DFT results

## reaction Mo(C6H6)2* + O* → Mo(cyclo[CCHCHCHCHCH])(C6H6)* + OH* on Mo(110)
RPBE//rev-vdW-DF2 results
remark: this method puts whole depositions too far uphill
reaction energy (each species adsorbed separately): -1.39 eV